First-principles data

Crystal; Space group; System; Theory; Remark; Result; experiment
ZrZnGa2; P4/mmm; at 1.5 GPa; WC; -; "D(E) averaged from about 0.2 eV below to about 0.2 eV above EF 0.246 states/eV per atom; Fermi-surface average of vF 8.959 10⁵ m/s"; -
CaLuPO; R-3m; -; DFT (r2SCAN); -; ε(0) 18.8; -
TiCu2Al; Fm-3m; -; RPA@r²SCAN; doubtful: it includes the strain energy of another functional's geometry; formation energy per atom -0.31 eV/atom; -
Sc2O2IBr; C2/m; -; N12; doubtful; reciprocal of the direction-averaged inverse hole effective mass 0.814 m_e; -
Cu2SrSiS4; I-42m; -; SevenNet-0 (machine-learned potential); -; incompressibility 55 GPa; -
Zr6C2O; P-31m; -; hybrid DFT (HSE06); -; atomic volume 16.8 A^3/atom; -
Ge3S2BrCl; Cm; -; PET-OMat-S (machine-learned potential); -; atomic volume 28.5 A^3/atom; -
CClN; Pmmn; -; rVV10; -; minimum optical phonon frequency ω_min at the Γ point (imaginary modes negative) 78.70 cm^-1; -
ZrHfSSe2Te; P1; -; vdW-DF3-opt2; -; energy relative to the composition-weighted average of Zr2SSe2Te and Hf2SSe2Te in their Pm forms 0.170 meV per atom; -
SrIr2P2; P3221; -; DFT (r2SCAN); -; atomic volume 18.6 A^3/atom; -
γ-indium monoselenide; -; at 4.5 GPa; evGW0@r²SCAN; -; calculated energy band gap 1.52 eV; InSe (γ, R3m) at ambient pressure: band gap 1.29 eV
Al4InAsSb4; R3m; -; DFT (PBEsol); without LO-TO splitting; highest phonon wavenumber at q = 0 (without LO–TO splitting) 353 cm^-1; -
BiSeO; I4/mmm; at 6 GPa; MACE-MPA-0 (machine-learned potential); -; atomic volume 19.8 A^3/atom; -
Pb4CdSTe4; R-3m; +1.6% biaxial strain in the (0001) plane; PET-OMAD-S (machine-learned potential); without LO-TO splitting; highest phonon wavenumber at q = 0 (without LO–TO splitting) 175 cm^-1; -
Ni2Sc2Si; Immm; (001) biaxial strain, ε = -2.25%; HSE12s; -; calculated energy band gap 0.00 eV; -
Pt3PdIr4; I4/mmm; -; hybrid DFT (HSE06); without LO-TO splitting; highest phonon wavenumber at q = 0 (without LO–TO splitting) 229 cm^-1; -